Calculated properties

## ZrAsBr [#156], two-dimensional crystal, thickness 1 layer
HSEsol results
computed VBM–CBM gap: 2.36 eV

## trirutile magnesium tantalate, (001) surface, d_slab = 13.8 Å
DFT-PBE results
remark: doubtful: it includes the strain energy of another functional's geometry
surface energy σ: 1.98 J m-2